DFT results

hybrid DFT (HSE06) run on trigonal Cd5HgSe6 in P31m, zinc at the cadmium position (site 2 of 2), 1 in every 15 substituted (remark: doubtful: it includes the strain energy of another functional's geometry) finished: substitution energy = -0.14 eV
HSE06+D3(BJ) run on Sb2S2Te in R3m, Bi substituting for Sb (next to 3 S and 3 Te), 1 in 14 (remark: doubtful: it includes the strain energy of another functional's geometry) finished: substitution energy = -0.30 eV
DFT (PBEsol) run on Ag4Mn3Te8 in R-3m, Cr substituting for Mn, 1 in 6 finished: substitution energy = -0.08 eV
DFT (r2SCAN) run on monoclinic ordered PbHf0.75Ti0.25O3 in Pm, antimony at the lead position (site 3 of 3), 1 in every 8 substituted finished: substitution energy = 1.92 eV
SG4 run on tetragonal Mo6PtNi in P4/mmm, vanadium at the molybdenum position (next to 8 Mo and 4 Ni), 1 in every 24 substituted (remark: doubtful: it includes the strain energy of another functional's geometry) finished: substitution energy = -0.04 eV
DFT-LDA run on trigonal ordered Cd0.5Hg0.5Se0.75Te0.25 in P3m1, antimony at the selenium position (next to 1 Cd and 3 Hg), 1 in every 12 substituted (remark: doubtful: it includes the strain energy of another functional's geometry) finished: substitution energy = 1.29 eV
r2SCAN+rVV10 run on monoclinic ordered Ga0.6Al0.4P0.4As0.6 in C2, cadmium at the gallium position (next to 3 As and 1 P), 1 in every 9 substituted (remark: doubtful: it includes the strain energy of another functional's geometry) finished: substitution energy = 1.58 eV
PET-OMat-S (machine-learned potential) run on triclinic In5SnSb3Te in P1, germanium at the indium position (site 5 of 5), 1 in every 15 substituted finished: substitution energy = 0.83 eV
DFT (PBEsol) run on tetragonal Cu2CdGeTe4 in I-42m, titanium at the copper position, 1 in every 8 substituted (remark: doubtful) finished: substitution energy = 0.22 eV
DFT-LDA run on monoclinic Ga5AlAsSb5 in Pm, tin at the gallium position (site 5 of 5), 1 in every 20 substituted (remark: doubtful: it includes the strain energy of another functional's geometry) finished: substitution energy = 0.62 eV
DFT (PBEsol) run on cubic MgIrPtZn in F-43m, palladium at the platinum position, 1 in every 8 substituted finished: substitution energy = 0.12 eV
hybrid DFT (HSE06) run on rhombohedral Hf2ZrS3Se3 in R3, bismuth at the zirconium position, 1 in every 4 substituted (remark: doubtful: it includes the strain energy of another functional's geometry) finished: substitution energy = 5.23 eV
hybrid DFT (HSE06) run on Ba2LaTaO6 in R-3, Se substituting for O, 1 in 18 finished: substitution energy = 3.26 eV
DFT (PBEsol) run on monoclinic ThPo2Br2 in C2/m, selenium at the bromine position, 1 in every 12 substituted finished: substitution energy = 1.13 eV
hybrid DFT (HSE06) run on rhombohedral Mg3V2O8 in R-3m, titanium at the vanadium position, 1 in every 4 substituted (remark: doubtful: it includes the strain energy of another functional's geometry) finished: substitution energy = 1.39 eV
DFT (r2SCAN) run on orthorhombic ordered Cu2Te0.5Se2.5 in Pmmn, arsenic at the selenium position (next to 4 Cu), 1 in every 20 substituted finished: substitution energy = 0.83 eV
SevenNet-0 (machine-learned potential) run on rhombohedral Ti6CSb in R-3, lead at the antimony position, 1 in every 4 substituted finished: substitution energy = 1.18 eV
DFT-LDA run on monoclinic GeGa4Se7 in Pc, antimony at the selenium position (site 2 of 7), 1 in every 28 substituted (remark: doubtful: it includes the strain energy of another functional's geometry) finished: substitution energy = 1.86 eV
DFT (PBEsol) run on tetragonal LaMn2BSi2 in P4/mmm, nitrogen at the boron position, 1 in every 4 substituted finished: substitution energy = -0.61 eV
DFT-LDA run on ScGe2 in Cmcm, As substituting for Ge (next to 2 Ge and 6 Sc), 1 in 36 (remark: doubtful: it includes the strain energy of another functional's geometry) finished: substitution energy = -0.63 eV
optPBE-vdW run on trigonal CV2 in P-3m1, phosphorus at the carbon position, 1 in every 9 substituted (remark: doubtful: it includes the strain energy of another functional's geometry) finished: substitution energy = 1.80 eV
DFT (r2SCAN) run on tetragonal VRh3Ga2 in P4/mmm, indium at the gallium position, 1 in every 8 substituted finished: substitution energy = 0.95 eV
PET-MAD-S 1.6 (machine-learned potential) run on tetragonal PdAu2In in I-4m2, magnesium at the indium position, 1 in every 8 substituted finished: substitution energy = -0.86 eV
DFT (r2SCAN) run on tetragonal Ir3Si in I4/mcm, hafnium at the iridium position (13-fold site), 1 in every 24 substituted (remark: doubtful) finished: substitution energy = -1.50 eV
hybrid DFT (HSE06) run on rhombohedral HgZn2S3 in R3, arsenic at the sulfur position (site 2 of 4), 1 in every 24 substituted finished: substitution energy = 2.67 eV
r2SCAN+rVV10 run on rhombohedral PbSnO3 in R-3, aluminum at the tin position, 1 in every 8 substituted finished: substitution energy = -1.44 eV
HSE06+D3(BJ) run on trigonal ZrTaSe4 in P-3m1, sulfur at the selenium position (next to 3 Ta), 1 in every 16 substituted finished: substitution energy = -0.40 eV
r2SCAN+rVV10 run on L12 TiPd3, silicon at the palladium position, 1 in every 24 substituted finished: substitution energy = 1.61 eV
hybrid DFT (HSE06) run on orthorhombic SiS2 in Ibam, W substituting for Si, 1 in 16 (remark: doubtful: it includes the strain energy of another functional's geometry) finished: substitution energy = 2.77 eV
WC run on layered perovskite Sr2TiO4, tantalum at the titanium position, 1 in every 9 substituted (remark: doubtful: it includes the strain energy of another functional's geometry) finished: substitution energy = 0.81 eV
optB86b-vdW run on triclinic ordered In0.5Al0.5P0.25Sb0.75 in P1, tellurium at the antimony position (site 1 of 3), 1 in every 12 substituted (remark: doubtful: it includes the strain energy of another functional's geometry) finished: substitution energy = 0.18 eV
DFT (r2SCAN) run on Sc4RhPd3 in P4/mmm, Ni substituting for Pd (next to 6 Pd and 8 Sc), 1 in 12 finished: substitution energy = 0.91 eV